{"formula": "amorphous InGaZnO4 quenched at 270 K/ps", "case": "Ga atom (bonded to 4 O at 1.82 to 1.91 Å), defect-free, melt-quenched sample 1", "xc": "HSE06 on r2SCAN geometries", "remark": "such values missed their lab check; a learned potential made the glass", "NQCC C_Q for Ga-71 [MHz]": 19.0}